one HF molecule on free-standing monolayer 1H-MoS2 with one S vacancy in the upper face, in its physisorption well on the upper side / r²SCAN+rVV10 / largest displacement of an atom of the sheet 0.01 Å / net spin moment 0.00 μB
SiMe3(OH) adsorbed on bare Co(0001), molecular adsorption, coverage 1.19 nm⁻² / r²SCAN+rVV10 (remark: this method missed its lab check) / adsorption energy (negative if bound) -0.86 eV